Q: What does HSE06 give for Fe1 Ir2 Rh1 (I4̄m2) (at 4 GPa)?
A: The electronic density of states near the Fermi level (within about 0.2 eV) is 0.446 states/eV per atom, the spin polarization P close to the Fermi level is 5.18 % and the largest on-site spin moment is 3.594 μB.